{"compound": "CaSnSe2", "space_group": "P4/mmm", "system": "(001) surface", "method": "r2SCAN+rVV10", "surface energy [J/m²]": 0.46}
{"compound": "scandium aluminate (ScAlO3)", "space_group": "Pm-3m, cubic", "measured": "ScAlO3 (perovskite, Pnma): density 4.28 g/cm³", "method": "HSE06", "theoretical least direct gap [eV]": 3.84, "density [g/cm³]": 4.26, "energy above competing phases [meV/atom]": 470}
{"compound": "Ti3Si2", "space_group": "P4/mbm", "method": "r2SCAN", "logarithmic mean energy of the phonons that couple in r2SCAN [meV]": 27.8, "product of λ and the phonons' mean square energy in r2SCAN [meV²]": 319}
{"compound": "intermetallic Mn6RhPt (110)", "space_group": "P4/mmm, tetragonal", "method": "r2SCAN", "surface energy [J/m²]": 1.94}
{"compound": "Cs2(N3)Cl", "space_group": "P4/mbm, tetragonal", "method": "r2SCAN+rVV10", "volume [Å³ per atom]": 25.2}
{"compound": "magnesium platinum silicide MgPt2Si2", "space_group": "P2_1/m, monoclinic", "system": "(100) surface plane", "method": "r2SCAN", "surface energy [J/m²]": 0.84}
{"compound": "nickel tellurite (NiTeO3)", "space_group": "Pnma, orthorhombic", "method": "HSEsol", "theoretical band gap [eV]": 3.67}
{"compound": "intermetallic AcIr", "space_group": "Cmcm, orthorhombic", "method": "r2SCAN", "volume [Å³ per atom]": 26.4}
{"compound": "intermetallic MnNi4Ga3", "space_group": "R-3m, rhombohedral", "method": "r2SCAN", "largest atomic moment [μB]": 3.70, "magnetisation [T]": 0.56, "size of the spin polarisation at Fermi level [%]": 25, "lead of parallel spins over the best other order [meV per magnetic atom]": 12}
{"compound": "chromium iron boride Cr9FeB6", "space_group": "I4/m, tetragonal", "method": "r2SCAN", "density [g/cm³]": 6.71, "energy above competing phases [meV/atom]": 42, "cohesive energy [eV/atom]": 4.85, "states at Fermi level [per eV per atom]": 0.58}
{"compound": "intermetallic ZrAgIn2", "space_group": "P4/mmm, tetragonal", "method": "r2SCAN", "energy of formation [eV per atom]": -0.32}
{"compound": "SmNpO4", "space_group": "Fddd", "method": "r2SCAN", "remark": "4f moments left out; the magnetic order is undecided", "largest atomic moment [μB]": 1.81, "magnetisation [T]": 0.29}